First-principles data

Within optB86b-vdW, V2TiMoS8 (Pmm2) is found to have a magnetic moment per atom of 0.10 μB/atom. Within OFR2, MnPt (Pmma) is found to have a magnetic moment per atom of 0.00 μB/atom. Within HSE06, MnZnSn (#129) (cell parameters taken from MnZnGe) is found to have a magnetic moment per atom of 1.25 μB/atom. Within LDA+U, NaFeO6Cl (P312) is found to have a magnetic moment per atom of 0.22 μB/atom. CaFe2I6 (#12) (cell parameters taken from PbFe2I6) was studied in HSE06, where its magnetic moment per atom equals 0.89 μB/atom. Within LDA, HfV3N4 (#25) (cell parameters taken from HfNb3N4) is found to have a magnetic moment per atom of 0.00 μB/atom. Within PBEsol, inverse Heusler Mn2NiGa (F-43m) (remark: doubtful) is found to have a magnetic moment per atom of 0.34 μB/atom. MnCd3Se4 (#111) was studied in DD-RSH-CAM, where its magnetic moment per atom equals 0.00 μB/atom. ScTiFe4 (#216) was studied in SOGGA (remark: doubtful), where its magnetic moment per atom equals 0.90 μB/atom. TiVTaS6 (#156) (cell parameters taken from TiSnTaS6) was studied in LDA, where its magnetic moment per atom equals 0.12 μB/atom. Within r2SCAN+SOC, MnFeInGa (Pmmm) is found to have a magnetic moment per atom of 1.50 μB/atom. ordered VS1.5Se0.5 (#6) was studied in PBEsol+SOC, where its magnetic moment per atom equals 0.25 μB/atom.